Computed values

Calculations on the (112̄0) surface of K₄ZnSb₂ (space group R3̄m, no. 166) (11.9 Å film) with r2SCAN+rVV10 yield a surface energy of 0.33 J m⁻².
With HSE, we obtain for the (101̄0) surface of Sc₃Pt₄In (space group R3̄m, no. 166) (5.3 Å film) a theoretical bandgap of 0.00 eV.
Calculations on a (010) film of FeCo2B (about 10 Å thick, with Ni for the outermost Co) with r²SCAN yield a net spin moment of 1.19 μB per atom.
With r²SCAN, we obtain for the (100) surface of Rb2NiBr5 (space group I4mm) (18.6 Å film) an ionization energy of 6.46 eV.
Calculations on Sc incorporated on the vanadium sublattice in α-vanadia (space group Pmmn, no. 59) (1 in 8) with GGA-PBEsol (remark: doubtful: it relaxed to a cell whose proportions differ from the given one's by over 8%) yield a substitutional energy of 1.64 eV.
Calculations on the (0 1 0) surface of PtSn4-type IrSn₄ (17.2 Å film) with HSE (remark: doubtful) yield an electronic DOS in a window of about ±0.2 eV centered on the Fermi energy of 0.256 states/eV per atom.
Calculations on a two-dimensional (2D) nanosheet of ScGeSe₃ (space group Cmc2₁, no. 36) (2 layers) with HSE (remark: doubtful) yield a workfunction of 5.63 eV.
With r²SCAN, we obtain for the (0 1 0) surface of TiAl₂ (space group Pmmn, no. 59) (5.6 Å film) a mean nearest-neighbour distance of 2.746 Å, a distance between the top and bottom atomic planes of the slab of 3.848 Å and a closest atom–atom distance of 2.739 Å.